Calculated properties

Au₅Cu₃ in I4mm / DFT-r2SCAN (remark: doubtful: two programs disagree under PBEsol) / average distance from the Au site to its 12 nearest neighbors 2.835 angstrom
Ni₄AuSn in C2/m / DFT-PBEsol / average distance from the Au site to its 12 nearest neighbors 2.639 angstrom
Fe₃Au₅CoNi in Pm / DFT-PBEsol / average distance from the Au site to its 12 nearest neighbors 2.717 angstrom